- MgCd4O5 (I-4), temperature: 300, mass of: Mg, mass: 112.4: Boltzmann equation in r2SCAN, with Mg's mass set to 112.4 mean lattice thermal conductivity at 300 K by the Boltzmann equation in r2SCAN, with one element's mass changed 9.89 W/(m K), lattice thermal conductivity in its best direction at 300 K by the Boltzmann equation in r2SCAN, with one element's mass changed 10.44 W/(m K), lattice thermal conductivity in its worst direction at 300 K by the Boltzmann equation in r2SCAN, with one element's mass changed 8.78 W/(m K), ratio of the best direction's lattice thermal conductivity to the worst's at 300 K by the Boltzmann equation in r2SCAN, with one element's mass changed 1.19, mean lattice thermal conductivity with one isotope of each element at 300 K by the Boltzmann equation in r2SCAN, with one element's mass changed 10.15 W/(m K), mean width of the phonons, as a share of their frequency, at 300 K by the Boltzmann equation in r2SCAN, with one element's mass changed 1.10 %
- Ga2Al2GeO8 (C2/m, #12), temperature: 300, grain: 20, mass of: Ga, mass: 27.0: Boltzmann equation in r2SCAN, with Ga's mass set to 27 mean lattice thermal conductivity at 300 K by the Boltzmann equation in r2SCAN, with one element's mass changed 23.95 W/(m K), lattice thermal conductivity in its best direction at 300 K by the Boltzmann equation in r2SCAN, with one element's mass changed 35.62 W/(m K), lattice thermal conductivity in its worst direction at 300 K by the Boltzmann equation in r2SCAN, with one element's mass changed 14.85 W/(m K), ratio of the best direction's lattice thermal conductivity to the worst's at 300 K by the Boltzmann equation in r2SCAN, with one element's mass changed 2.40, mean lattice thermal conductivity with one isotope of each element at 300 K by the Boltzmann equation in r2SCAN, with one element's mass changed 24.33 W/(m K), mean width of the phonons, as a share of their frequency, at 300 K by the Boltzmann equation in r2SCAN, with one element's mass changed 0.91 %
- MgAl2O4 spinel (Fd-3m, #227), temperature: 300, mass of: Mg, mass: 112.4: Boltzmann equation in r2SCAN, with Mg's mass set to 112.4 mean lattice thermal conductivity at 300 K by the Boltzmann equation in r2SCAN, with one element's mass changed 26.86 W/(m K), lattice thermal conductivity in its best direction at 300 K by the Boltzmann equation in r2SCAN, with one element's mass changed 26.86 W/(m K), lattice thermal conductivity in its worst direction at 300 K by the Boltzmann equation in r2SCAN, with one element's mass changed 26.86 W/(m K), ratio of the best direction's lattice thermal conductivity to the worst's at 300 K by the Boltzmann equation in r2SCAN, with one element's mass changed 1.00, mean lattice thermal conductivity with one isotope of each element at 300 K by the Boltzmann equation in r2SCAN, with one element's mass changed 28.78 W/(m K), mean width of the phonons, as a share of their frequency, at 300 K by the Boltzmann equation in r2SCAN, with one element's mass changed 0.90 %
- Ag2CdSnTe3Se (Cm, #8), temperature: 300, mass of: Ag, mass: 63.5: Boltzmann equation in r2SCAN+rVV10, with Ag's mass set to 63.5 mean lattice thermal conductivity at 300 K by the Boltzmann equation in r2SCAN, with one element's mass changed 0.86 W/(m K), lattice thermal conductivity in its best direction at 300 K by the Boltzmann equation in r2SCAN, with one element's mass changed 0.94 W/(m K), lattice thermal conductivity in its worst direction at 300 K by the Boltzmann equation in r2SCAN, with one element's mass changed 0.74 W/(m K), ratio of the best direction's lattice thermal conductivity to the worst's at 300 K by the Boltzmann equation in r2SCAN, with one element's mass changed 1.27, mean lattice thermal conductivity with one isotope of each element at 300 K by the Boltzmann equation in r2SCAN, with one element's mass changed 0.87 W/(m K), mean width of the phonons, as a share of their frequency, at 300 K by the Boltzmann equation in r2SCAN, with one element's mass changed 7.47 %
- La2Hf2O5S2 (I4/mmm, #139), temperature: 300, mass of: O, mass: 128.0: Boltzmann equation in r2SCAN, with O's mass set to 128 mean lattice thermal conductivity at 300 K by the Boltzmann equation in r2SCAN, with one element's mass changed 6.08 W/(m K), lattice thermal conductivity in its best direction at 300 K by the Boltzmann equation in r2SCAN, with one element's mass changed 7.65 W/(m K), lattice thermal conductivity in its worst direction at 300 K by the Boltzmann equation in r2SCAN, with one element's mass changed 2.94 W/(m K), ratio of the best direction's lattice thermal conductivity to the worst's at 300 K by the Boltzmann equation in r2SCAN, with one element's mass changed 2.60, mean lattice thermal conductivity with one isotope of each element at 300 K by the Boltzmann equation in r2SCAN, with one element's mass changed 6.10 W/(m K), mean width of the phonons, as a share of their frequency, at 300 K by the Boltzmann equation in r2SCAN, with one element's mass changed 1.29 %
- BaSiN2 (Cmce, #64), temperature: 300, mass of: Ba, mass: 40.0: Boltzmann equation in r2SCAN, with Ba's mass set to 40 mean lattice thermal conductivity at 300 K by the Boltzmann equation in r2SCAN, with one element's mass changed 9.60 W/(m K), lattice thermal conductivity in its best direction at 300 K by the Boltzmann equation in r2SCAN, with one element's mass changed 12.20 W/(m K), lattice thermal conductivity in its worst direction at 300 K by the Boltzmann equation in r2SCAN, with one element's mass changed 5.61 W/(m K), ratio of the best direction's lattice thermal conductivity to the worst's at 300 K by the Boltzmann equation in r2SCAN, with one element's mass changed 2.17, mean lattice thermal conductivity with one isotope of each element at 300 K by the Boltzmann equation in r2SCAN, with one element's mass changed 9.65 W/(m K), mean width of the phonons, as a share of their frequency, at 300 K by the Boltzmann equation in r2SCAN, with one element's mass changed 1.10 %
- Gd3As2Te (C2/m, #12), temperature: 300, mass of: As, mass: 127.6: Boltzmann equation in r2SCAN, with As's mass set to 127.6 (remark: without scattering by electrons or spins; metallic, and in good metals electrons carry most of the heat; the lattice part leaves out scattering by electrons, so may be too high) mean lattice thermal conductivity at 300 K by the Boltzmann equation in r2SCAN, with one element's mass changed 10.21 W/(m K), lattice thermal conductivity in its best direction at 300 K by the Boltzmann equation in r2SCAN, with one element's mass changed 11.10 W/(m K), lattice thermal conductivity in its worst direction at 300 K by the Boltzmann equation in r2SCAN, with one element's mass changed 9.42 W/(m K), ratio of the best direction's lattice thermal conductivity to the worst's at 300 K by the Boltzmann equation in r2SCAN, with one element's mass changed 1.18, mean lattice thermal conductivity with one isotope of each element at 300 K by the Boltzmann equation in r2SCAN, with one element's mass changed 10.49 W/(m K), lattice thermal conductivity along a at 300 K by the Boltzmann equation in r2SCAN, with one element's mass changed 10.88 W/(m K)
- CdZn3Te4 (I-42m, #121), temperature: 300, mass of: Cd, mass: 200.6: Boltzmann equation in r2SCAN, with Cd's mass set to 200.6 mean lattice thermal conductivity at 300 K by the Boltzmann equation in r2SCAN, with one element's mass changed 5.24 W/(m K), lattice thermal conductivity in its best direction at 300 K by the Boltzmann equation in r2SCAN, with one element's mass changed 5.39 W/(m K), lattice thermal conductivity in its worst direction at 300 K by the Boltzmann equation in r2SCAN, with one element's mass changed 4.94 W/(m K), ratio of the best direction's lattice thermal conductivity to the worst's at 300 K by the Boltzmann equation in r2SCAN, with one element's mass changed 1.09, mean lattice thermal conductivity with one isotope of each element at 300 K by the Boltzmann equation in r2SCAN, with one element's mass changed 5.36 W/(m K), mean width of the phonons, as a share of their frequency, at 300 K by the Boltzmann equation in r2SCAN, with one element's mass changed 1.15 %
- NaNbS2 (P63/mmc, #194), temperature: 300, grain: 20, mass of: Na, mass: 63.5: Boltzmann equation in r2SCAN, with Na's mass set to 63.5 mean lattice thermal conductivity at 300 K by the Boltzmann equation in r2SCAN, with one element's mass changed 11.56 W/(m K), lattice thermal conductivity in its best direction at 300 K by the Boltzmann equation in r2SCAN, with one element's mass changed 15.27 W/(m K), lattice thermal conductivity in its worst direction at 300 K by the Boltzmann equation in r2SCAN, with one element's mass changed 4.15 W/(m K), ratio of the best direction's lattice thermal conductivity to the worst's at 300 K by the Boltzmann equation in r2SCAN, with one element's mass changed 3.68, mean lattice thermal conductivity with one isotope of each element at 300 K by the Boltzmann equation in r2SCAN, with one element's mass changed 11.71 W/(m K), mean width of the phonons, as a share of their frequency, at 300 K by the Boltzmann equation in r2SCAN, with one element's mass changed 0.61 %
- stannite-type CuZn2InS4, temperature: 300, mass of: S, mass: 79.0: Boltzmann equation in r2SCAN, with S's mass set to 79 mean lattice thermal conductivity at 300 K by the Boltzmann equation in r2SCAN, with one element's mass changed 9.53 W/(m K), lattice thermal conductivity in its best direction at 300 K by the Boltzmann equation in r2SCAN, with one element's mass changed 9.60 W/(m K), lattice thermal conductivity in its worst direction at 300 K by the Boltzmann equation in r2SCAN, with one element's mass changed 9.40 W/(m K), ratio of the best direction's lattice thermal conductivity to the worst's at 300 K by the Boltzmann equation in r2SCAN, with one element's mass changed 1.02, mean lattice thermal conductivity with one isotope of each element at 300 K by the Boltzmann equation in r2SCAN, with one element's mass changed 9.62 W/(m K), mean width of the phonons, as a share of their frequency, at 300 K by the Boltzmann equation in r2SCAN, with one element's mass changed 1.54 %
- Tm3Sc2Al3O12 garnet, temperature: 300, grain: 20, mass of: Tm, mass: 87.6: Boltzmann equation in r2SCAN, with Tm's mass set to 87.6 mean lattice thermal conductivity at 300 K by the Boltzmann equation in r2SCAN, with one element's mass changed 4.99 W/(m K), lattice thermal conductivity in its best direction at 300 K by the Boltzmann equation in r2SCAN, with one element's mass changed 4.99 W/(m K), lattice thermal conductivity in its worst direction at 300 K by the Boltzmann equation in r2SCAN, with one element's mass changed 4.99 W/(m K), ratio of the best direction's lattice thermal conductivity to the worst's at 300 K by the Boltzmann equation in r2SCAN, with one element's mass changed 1.00, mean lattice thermal conductivity with one isotope of each element at 300 K by the Boltzmann equation in r2SCAN, with one element's mass changed 5.08 W/(m K), mean width of the phonons, as a share of their frequency, at 300 K by the Boltzmann equation in r2SCAN, with one element's mass changed 1.85 %
- Mg4TeSe3 (R3m), temperature: 300, mass of: Mg, mass: 112.4: Boltzmann equation in r2SCAN, with Mg's mass set to 112.4 mean lattice thermal conductivity at 300 K by the Boltzmann equation in r2SCAN, with one element's mass changed 7.73 W/(m K), lattice thermal conductivity in its best direction at 300 K by the Boltzmann equation in r2SCAN, with one element's mass changed 8.41 W/(m K), lattice thermal conductivity in its worst direction at 300 K by the Boltzmann equation in r2SCAN, with one element's mass changed 6.37 W/(m K), ratio of the best direction's lattice thermal conductivity to the worst's at 300 K by the Boltzmann equation in r2SCAN, with one element's mass changed 1.32, mean lattice thermal conductivity with one isotope of each element at 300 K by the Boltzmann equation in r2SCAN, with one element's mass changed 8.09 W/(m K), mean width of the phonons, as a share of their frequency, at 300 K by the Boltzmann equation in r2SCAN, with one element's mass changed 1.30 %
- Bi2MnSe4 (C2/m), temperature: 300, mass of: Bi, mass: 121.8: Boltzmann equation in r2SCAN+rVV10, with Bi's mass set to 121.8 (remark: without scattering by spins) mean lattice thermal conductivity at 300 K by the Boltzmann equation in r2SCAN, with one element's mass changed 1.16 W/(m K), lattice thermal conductivity in its best direction at 300 K by the Boltzmann equation in r2SCAN, with one element's mass changed 1.74 W/(m K), lattice thermal conductivity in its worst direction at 300 K by the Boltzmann equation in r2SCAN, with one element's mass changed 0.64 W/(m K), ratio of the best direction's lattice thermal conductivity to the worst's at 300 K by the Boltzmann equation in r2SCAN, with one element's mass changed 2.72, mean lattice thermal conductivity with one isotope of each element at 300 K by the Boltzmann equation in r2SCAN, with one element's mass changed 1.17 W/(m K), lattice thermal conductivity along a at 300 K by the Boltzmann equation in r2SCAN, with one element's mass changed 1.08 W/(m K)
- Y3GaO6 (Cmc21, #36), temperature: 300, mass of: Ga, mass: 27.0: Boltzmann equation in r2SCAN, with Ga's mass set to 27 mean lattice thermal conductivity at 300 K by the Boltzmann equation in r2SCAN, with one element's mass changed 5.71 W/(m K), lattice thermal conductivity in its best direction at 300 K by the Boltzmann equation in r2SCAN, with one element's mass changed 7.09 W/(m K), lattice thermal conductivity in its worst direction at 300 K by the Boltzmann equation in r2SCAN, with one element's mass changed 4.48 W/(m K), ratio of the best direction's lattice thermal conductivity to the worst's at 300 K by the Boltzmann equation in r2SCAN, with one element's mass changed 1.58, mean lattice thermal conductivity with one isotope of each element at 300 K by the Boltzmann equation in r2SCAN, with one element's mass changed 5.71 W/(m K), mean width of the phonons, as a share of their frequency, at 300 K by the Boltzmann equation in r2SCAN, with one element's mass changed 1.82 %
- Cs2K2Cd3O5 (P-1), temperature: 300, mass of: Cs, mass: 39.1: Boltzmann equation in r2SCAN, with Cs's mass set to 39.1 mean lattice thermal conductivity at 300 K by the Boltzmann equation in r2SCAN, with one element's mass changed 1.16 W/(m K), lattice thermal conductivity in its best direction at 300 K by the Boltzmann equation in r2SCAN, with one element's mass changed 1.40 W/(m K), lattice thermal conductivity in its worst direction at 300 K by the Boltzmann equation in r2SCAN, with one element's mass changed 0.96 W/(m K), ratio of the best direction's lattice thermal conductivity to the worst's at 300 K by the Boltzmann equation in r2SCAN, with one element's mass changed 1.46, mean lattice thermal conductivity with one isotope of each element at 300 K by the Boltzmann equation in r2SCAN, with one element's mass changed 1.16 W/(m K), mean width of the phonons, as a share of their frequency, at 300 K by the Boltzmann equation in r2SCAN, with one element's mass changed 5.18 %
- RbScO2 (P63/mmc), temperature: 300, mass of: Sc, mass: 167.3: Boltzmann equation in r2SCAN, with Sc's mass set to 167.3 mean lattice thermal conductivity at 300 K by the Boltzmann equation in r2SCAN, with one element's mass changed 9.44 W/(m K), lattice thermal conductivity in its best direction at 300 K by the Boltzmann equation in r2SCAN, with one element's mass changed 11.18 W/(m K), lattice thermal conductivity in its worst direction at 300 K by the Boltzmann equation in r2SCAN, with one element's mass changed 5.97 W/(m K), ratio of the best direction's lattice thermal conductivity to the worst's at 300 K by the Boltzmann equation in r2SCAN, with one element's mass changed 1.87, mean lattice thermal conductivity with one isotope of each element at 300 K by the Boltzmann equation in r2SCAN, with one element's mass changed 9.53 W/(m K), mean width of the phonons, as a share of their frequency, at 300 K by the Boltzmann equation in r2SCAN, with one element's mass changed 2.20 %
- double perovskite LiLa2SbO6, temperature: 300, mass of: La, mass: 40.1: Boltzmann equation in r2SCAN, with La's mass set to 40.1 mean lattice thermal conductivity at 300 K by the Boltzmann equation in r2SCAN, with one element's mass changed 3.32 W/(m K), lattice thermal conductivity in its best direction at 300 K by the Boltzmann equation in r2SCAN, with one element's mass changed 3.85 W/(m K), lattice thermal conductivity in its worst direction at 300 K by the Boltzmann equation in r2SCAN, with one element's mass changed 2.71 W/(m K), ratio of the best direction's lattice thermal conductivity to the worst's at 300 K by the Boltzmann equation in r2SCAN, with one element's mass changed 1.42, mean lattice thermal conductivity with one isotope of each element at 300 K by the Boltzmann equation in r2SCAN, with one element's mass changed 3.33 W/(m K), mean width of the phonons, as a share of their frequency, at 300 K by the Boltzmann equation in r2SCAN, with one element's mass changed 3.19 %
- Zn5Te4S (I-4, #82), temperature: 300, mass of: S, mass: 127.6: Boltzmann equation in r2SCAN, with S's mass set to 127.6 mean lattice thermal conductivity at 300 K by the Boltzmann equation in r2SCAN, with one element's mass changed 12.87 W/(m K), lattice thermal conductivity in its best direction at 300 K by the Boltzmann equation in r2SCAN, with one element's mass changed 13.07 W/(m K), lattice thermal conductivity in its worst direction at 300 K by the Boltzmann equation in r2SCAN, with one element's mass changed 12.47 W/(m K), ratio of the best direction's lattice thermal conductivity to the worst's at 300 K by the Boltzmann equation in r2SCAN, with one element's mass changed 1.05, mean lattice thermal conductivity with one isotope of each element at 300 K by the Boltzmann equation in r2SCAN, with one element's mass changed 13.22 W/(m K), mean width of the phonons, as a share of their frequency, at 300 K by the Boltzmann equation in r2SCAN, with one element's mass changed 0.86 %
- Ag2InGaS4 (I-4, #82), temperature: 300, mass of: Ag, mass: 63.5: Boltzmann equation in r2SCAN, with Ag's mass set to 63.5 mean lattice thermal conductivity at 300 K by the Boltzmann equation in r2SCAN, with one element's mass changed 1.14 W/(m K), lattice thermal conductivity in its best direction at 300 K by the Boltzmann equation in r2SCAN, with one element's mass changed 1.15 W/(m K), lattice thermal conductivity in its worst direction at 300 K by the Boltzmann equation in r2SCAN, with one element's mass changed 1.12 W/(m K), ratio of the best direction's lattice thermal conductivity to the worst's at 300 K by the Boltzmann equation in r2SCAN, with one element's mass changed 1.03, mean lattice thermal conductivity with one isotope of each element at 300 K by the Boltzmann equation in r2SCAN, with one element's mass changed 1.14 W/(m K), mean width of the phonons, as a share of their frequency, at 300 K by the Boltzmann equation in r2SCAN, with one element's mass changed 4.68 %
- Na4Ca2MgGe2N6 (C2/m, #12), temperature: 300, mass of: Ge, mass: 28.1: Boltzmann equation in r2SCAN, with Ge's mass set to 28.1 mean lattice thermal conductivity at 300 K by the Boltzmann equation in r2SCAN, with one element's mass changed 4.74 W/(m K), lattice thermal conductivity in its best direction at 300 K by the Boltzmann equation in r2SCAN, with one element's mass changed 7.18 W/(m K), lattice thermal conductivity in its worst direction at 300 K by the Boltzmann equation in r2SCAN, with one element's mass changed 3.41 W/(m K), ratio of the best direction's lattice thermal conductivity to the worst's at 300 K by the Boltzmann equation in r2SCAN, with one element's mass changed 2.11, mean lattice thermal conductivity with one isotope of each element at 300 K by the Boltzmann equation in r2SCAN, with one element's mass changed 4.77 W/(m K), mean width of the phonons, as a share of their frequency, at 300 K by the Boltzmann equation in r2SCAN, with one element's mass changed 3.20 %
- Mg3ZnS4 (P-43m), temperature: 300, mass of: Zn, mass: 112.4: Boltzmann equation in r2SCAN, with Zn's mass set to 112.4 mean lattice thermal conductivity at 300 K by the Boltzmann equation in r2SCAN, with one element's mass changed 14.52 W/(m K), lattice thermal conductivity in its best direction at 300 K by the Boltzmann equation in r2SCAN, with one element's mass changed 14.52 W/(m K), lattice thermal conductivity in its worst direction at 300 K by the Boltzmann equation in r2SCAN, with one element's mass changed 14.52 W/(m K), ratio of the best direction's lattice thermal conductivity to the worst's at 300 K by the Boltzmann equation in r2SCAN, with one element's mass changed 1.00, mean lattice thermal conductivity with one isotope of each element at 300 K by the Boltzmann equation in r2SCAN, with one element's mass changed 15.20 W/(m K), mean width of the phonons, as a share of their frequency, at 300 K by the Boltzmann equation in r2SCAN, with one element's mass changed 0.92 %
- Ga2Si2O7 (C2/c, #15), temperature: 300, mass of: O, mass: 64.0: Boltzmann equation in r2SCAN, with O's mass set to 64 mean lattice thermal conductivity at 300 K by the Boltzmann equation in r2SCAN, with one element's mass changed 6.77 W/(m K), lattice thermal conductivity in its best direction at 300 K by the Boltzmann equation in r2SCAN, with one element's mass changed 8.07 W/(m K), lattice thermal conductivity in its worst direction at 300 K by the Boltzmann equation in r2SCAN, with one element's mass changed 5.98 W/(m K), ratio of the best direction's lattice thermal conductivity to the worst's at 300 K by the Boltzmann equation in r2SCAN, with one element's mass changed 1.35, mean lattice thermal conductivity with one isotope of each element at 300 K by the Boltzmann equation in r2SCAN, with one element's mass changed 6.81 W/(m K), mean width of the phonons, as a share of their frequency, at 300 K by the Boltzmann equation in r2SCAN, with one element's mass changed 1.11 %
- Co2Si-type Sr2Ge, temperature: 300, mass of: Ge, mass: 12.0: Boltzmann equation in r2SCAN, with Ge's mass set to 12 mean lattice thermal conductivity at 300 K by the Boltzmann equation in r2SCAN, with one element's mass changed 1.66 W/(m K), lattice thermal conductivity in its best direction at 300 K by the Boltzmann equation in r2SCAN, with one element's mass changed 1.83 W/(m K), lattice thermal conductivity in its worst direction at 300 K by the Boltzmann equation in r2SCAN, with one element's mass changed 1.52 W/(m K), ratio of the best direction's lattice thermal conductivity to the worst's at 300 K by the Boltzmann equation in r2SCAN, with one element's mass changed 1.20, mean lattice thermal conductivity with one isotope of each element at 300 K by the Boltzmann equation in r2SCAN, with one element's mass changed 1.68 W/(m K), mean width of the phonons, as a share of their frequency, at 300 K by the Boltzmann equation in r2SCAN, with one element's mass changed 2.34 %
- Au2O3 (Fdd2, #43), temperature: 300, mass of: O, mass: 197.0: Boltzmann equation in r2SCAN, with O's mass set to 197 mean lattice thermal conductivity at 300 K by the Boltzmann equation in r2SCAN, with one element's mass changed 9.05 W/(m K), lattice thermal conductivity in its best direction at 300 K by the Boltzmann equation in r2SCAN, with one element's mass changed 10.89 W/(m K), lattice thermal conductivity in its worst direction at 300 K by the Boltzmann equation in r2SCAN, with one element's mass changed 6.00 W/(m K), ratio of the best direction's lattice thermal conductivity to the worst's at 300 K by the Boltzmann equation in r2SCAN, with one element's mass changed 1.82, mean lattice thermal conductivity with one isotope of each element at 300 K by the Boltzmann equation in r2SCAN, with one element's mass changed 9.07 W/(m K), mean width of the phonons, as a share of their frequency, at 300 K by the Boltzmann equation in r2SCAN, with one element's mass changed 0.58 %
- chalcopyrite-type ZnSiP2, temperature: 300, mass of: Si, mass: 118.7: Boltzmann equation in r2SCAN+rVV10, with Si's mass set to 118.7 mean lattice thermal conductivity at 300 K by the Boltzmann equation in r2SCAN, with one element's mass changed 50.31 W/(m K), lattice thermal conductivity in its best direction at 300 K by the Boltzmann equation in r2SCAN, with one element's mass changed 53.06 W/(m K), lattice thermal conductivity in its worst direction at 300 K by the Boltzmann equation in r2SCAN, with one element's mass changed 48.93 W/(m K), ratio of the best direction's lattice thermal conductivity to the worst's at 300 K by the Boltzmann equation in r2SCAN, with one element's mass changed 1.08, mean lattice thermal conductivity with one isotope of each element at 300 K by the Boltzmann equation in r2SCAN, with one element's mass changed 54.64 W/(m K), mean width of the phonons, as a share of their frequency, at 300 K by the Boltzmann equation in r2SCAN, with one element's mass changed 0.51 %
- Cu2ZnGeTe2Se2 (C2), temperature: 300, mass of: Zn, mass: 112.4: Boltzmann equation in r2SCAN+rVV10, with Zn's mass set to 112.4 mean lattice thermal conductivity at 300 K by the Boltzmann equation in r2SCAN, with one element's mass changed 6.38 W/(m K), lattice thermal conductivity in its best direction at 300 K by the Boltzmann equation in r2SCAN, with one element's mass changed 6.59 W/(m K), lattice thermal conductivity in its worst direction at 300 K by the Boltzmann equation in r2SCAN, with one element's mass changed 6.23 W/(m K), ratio of the best direction's lattice thermal conductivity to the worst's at 300 K by the Boltzmann equation in r2SCAN, with one element's mass changed 1.06, mean lattice thermal conductivity with one isotope of each element at 300 K by the Boltzmann equation in r2SCAN, with one element's mass changed 6.49 W/(m K), mean width of the phonons, as a share of their frequency, at 300 K by the Boltzmann equation in r2SCAN, with one element's mass changed 1.92 %
- Zn2SnSiN4 (Pmn21), temperature: 300, mass of: N, mass: 56.0: Boltzmann equation in r2SCAN, with N's mass set to 56 mean lattice thermal conductivity at 300 K by the Boltzmann equation in r2SCAN, with one element's mass changed 26.34 W/(m K), lattice thermal conductivity in its best direction at 300 K by the Boltzmann equation in r2SCAN, with one element's mass changed 29.23 W/(m K), lattice thermal conductivity in its worst direction at 300 K by the Boltzmann equation in r2SCAN, with one element's mass changed 22.05 W/(m K), ratio of the best direction's lattice thermal conductivity to the worst's at 300 K by the Boltzmann equation in r2SCAN, with one element's mass changed 1.33, mean lattice thermal conductivity with one isotope of each element at 300 K by the Boltzmann equation in r2SCAN, with one element's mass changed 27.21 W/(m K), mean width of the phonons, as a share of their frequency, at 300 K by the Boltzmann equation in r2SCAN, with one element's mass changed 0.45 %
- RaMn2P2 (I4/mmm, #139), temperature: 300, mass of: P, mass: 74.9: Boltzmann equation in r2SCAN, with P's mass set to 74.9 (remark: without scattering by spins) mean lattice thermal conductivity at 300 K by the Boltzmann equation in r2SCAN, with one element's mass changed 4.74 W/(m K), lattice thermal conductivity in its best direction at 300 K by the Boltzmann equation in r2SCAN, with one element's mass changed 5.67 W/(m K), lattice thermal conductivity in its worst direction at 300 K by the Boltzmann equation in r2SCAN, with one element's mass changed 2.89 W/(m K), ratio of the best direction's lattice thermal conductivity to the worst's at 300 K by the Boltzmann equation in r2SCAN, with one element's mass changed 1.96, mean lattice thermal conductivity with one isotope of each element at 300 K by the Boltzmann equation in r2SCAN, with one element's mass changed 4.74 W/(m K), lattice thermal conductivity along a at 300 K by the Boltzmann equation in r2SCAN, with one element's mass changed 5.67 W/(m K)
- Ga2S3 (R-3c, #167), temperature: 300, mass of: Ga, mass: 114.8: Boltzmann equation in r2SCAN, with Ga's mass set to 114.8 mean lattice thermal conductivity at 300 K by the Boltzmann equation in r2SCAN, with one element's mass changed 2.57 W/(m K), lattice thermal conductivity in its best direction at 300 K by the Boltzmann equation in r2SCAN, with one element's mass changed 3.36 W/(m K), lattice thermal conductivity in its worst direction at 300 K by the Boltzmann equation in r2SCAN, with one element's mass changed 2.18 W/(m K), ratio of the best direction's lattice thermal conductivity to the worst's at 300 K by the Boltzmann equation in r2SCAN, with one element's mass changed 1.54, mean lattice thermal conductivity with one isotope of each element at 300 K by the Boltzmann equation in r2SCAN, with one element's mass changed 2.58 W/(m K), mean width of the phonons, as a share of their frequency, at 300 K by the Boltzmann equation in r2SCAN, with one element's mass changed 4.11 %
- chalcopyrite ZnGeP2 (I-42d, #122), temperature: 300, mass of: Zn, mass: 9.0: Boltzmann equation in r2SCAN, with Zn's mass set to 9 mean lattice thermal conductivity at 300 K by the Boltzmann equation in r2SCAN, with one element's mass changed 50.67 W/(m K), lattice thermal conductivity in its best direction at 300 K by the Boltzmann equation in r2SCAN, with one element's mass changed 50.97 W/(m K), lattice thermal conductivity in its worst direction at 300 K by the Boltzmann equation in r2SCAN, with one element's mass changed 50.53 W/(m K), ratio of the best direction's lattice thermal conductivity to the worst's at 300 K by the Boltzmann equation in r2SCAN, with one element's mass changed 1.01, mean lattice thermal conductivity with one isotope of each element at 300 K by the Boltzmann equation in r2SCAN, with one element's mass changed 58.03 W/(m K), mean width of the phonons, as a share of their frequency, at 300 K by the Boltzmann equation in r2SCAN, with one element's mass changed 0.36 %
- ordoñezite (ZnSb2O6), temperature: 300, mass of: Zn, mass: 24.3: Boltzmann equation in r2SCAN, with Zn's mass set to 24.3 mean lattice thermal conductivity at 300 K by the Boltzmann equation in r2SCAN, with one element's mass changed 19.83 W/(m K), lattice thermal conductivity in its best direction at 300 K by the Boltzmann equation in r2SCAN, with one element's mass changed 22.35 W/(m K), lattice thermal conductivity in its worst direction at 300 K by the Boltzmann equation in r2SCAN, with one element's mass changed 18.57 W/(m K), ratio of the best direction's lattice thermal conductivity to the worst's at 300 K by the Boltzmann equation in r2SCAN, with one element's mass changed 1.20, mean lattice thermal conductivity with one isotope of each element at 300 K by the Boltzmann equation in r2SCAN, with one element's mass changed 20.02 W/(m K), mean width of the phonons, as a share of their frequency, at 300 K by the Boltzmann equation in r2SCAN, with one element's mass changed 1.05 %
- CsNa2P (Pmmn, #59), temperature: 300, mass of: Cs, mass: 23.0: Boltzmann equation in r2SCAN, with Cs's mass set to 23 mean lattice thermal conductivity at 300 K by the Boltzmann equation in r2SCAN, with one element's mass changed 1.41 W/(m K), lattice thermal conductivity in its best direction at 300 K by the Boltzmann equation in r2SCAN, with one element's mass changed 2.10 W/(m K), lattice thermal conductivity in its worst direction at 300 K by the Boltzmann equation in r2SCAN, with one element's mass changed 0.84 W/(m K), ratio of the best direction's lattice thermal conductivity to the worst's at 300 K by the Boltzmann equation in r2SCAN, with one element's mass changed 2.50, mean lattice thermal conductivity with one isotope of each element at 300 K by the Boltzmann equation in r2SCAN, with one element's mass changed 1.41 W/(m K), mean width of the phonons, as a share of their frequency, at 300 K by the Boltzmann equation in r2SCAN, with one element's mass changed 4.52 %